Q: What does PBE+D3(BJ) give for a chlorine-on-sulfur substitution (next to 3 Ta) in TaMoS2Se2 (P3m1) (1 out of 8)?
A: The N(E) within ~0.4 eV of EF is 0.257 states/eV per atom.

Q: What does BLYP give for the LiCd(111) surface (Fd-3m) (film thickness 11.2 Å)?
A: The N(E) within ~0.2 eV of EF is 0.344 states/eV per atom.

Task: estimate the DFT-PBE result for a neutral S-on-Ga antisite (site 1 of 2) in Ga3SbS4 (I4/mmm) (32-atom cell, from the pure elements).
Answer: formation energy E_f 1.22 eV

Task: estimate the PBE+D3(BJ) result for a two-dimensional structure of InPN2 (P3m1) (3L) (remark: doubtful).
Answer: WF 4.81 eV

Task: estimate the DFT-PBE result for the Ruddlesden-Popper Ba2SnO4(001) surface (film thickness 13.3 Å).
Answer: VBM depth below vacuum 3.27 eV

Task: estimate the DFT-PBEsol result for a chromium-on-cobalt substitution in CoFe2O4 (Fd-3m) (doped with 25% chromium) (remark: doubtful: the run may have ended in a false, metastable or unconverged electronic or spin state).
Answer: mean distance between the dopant and its 4 nearest neighbours 1.856 Å and lattice volume change on a per-atom basis 0.198 %

Task: estimate the rev-vdW-DF2 result for the CrB(001) surface (Cmcm) (film thickness 4.3 Å).
Answer: N(E) within ~0.2 eV of EF 0.762 states/eV per atom, spin polarisation in the vicinity of the Fermi level 14.90 % and largest atomic spin magnetic moment 1.041 μ_B

Task: estimate the WC result for FeNiZnSn (P4mm).
Answer: N(E) within ~0.2 eV of EF 0.780 states/eV per atom, mean carrier speed at the Fermi energy 2.903 10⁵ m/s, spin polarisation in the vicinity of the Fermi level -53.79 % and largest atomic spin magnetic moment 2.460 μ_B